r²SCAN+U shifted to the HSE06 gap gives FeHP2O7 (space group P21/c) a refractive index in the long-wavelength limit of 1.70, an electronic part of the relative permittivity (ε_el) of 2.91, a refractive index at 589 nm of 1.74, a birefringence Δn at long wavelengths of 0.048, a Δn at 589 nm of 0.052 and an Abbe value of 26.